Calculated properties

Calculations on Sr2IrAu3Ge4 (P-4m2) with DFT-r2SCAN yield an electrons per atom (filled shells, Ir 5d) of 8.2, a band centre from the Fermi level (filled shells, Ir 5d) of -2.62 eV, an electrons per atom (filled shells, Au 5d) of 9.6, a band centre from the Fermi level (filled shells, Au 5d) of -5.41 eV, an electrons per atom (filled shells, Ge 4s) of 1.6 and a band centre from the Fermi level (filled shells, Ge 4s) of -8.80 eV.

Calculations on C4H8Br2CdO4Pb2 (P-1) with r2SCAN+rVV10 yield an electrons per atom (filled shells, Pb 6s) of 1.9, a band centre from the valence band top (filled shells, Pb 6s) of -5.71 eV, an electrons per atom (filled shells, Pb 6p) of 1.0, a band centre from the valence band top (filled shells, Pb 6p) of -2.60 eV, an electrons per atom (filled shells, Cd 4d) of 10 and a band centre from the valence band top (filled shells, Cd 4d) of -6.90 eV.